Computed values

1. AuI4Rb5 (No. 139), (001) plane strained biaxially by +1%: optPBE-vdW ΔE vs. the undeformed cell 0.879 meV atom⁻¹, avg. in-plane stress (+ = tension) 0.288 GPa
2. At3CsRb2 (No. 164), (0001) plane strained biaxially by -0.5%: AM05 ΔE vs. the undeformed cell 0.106 meV atom⁻¹, avg. in-plane stress (+ = tension) -0.052 GPa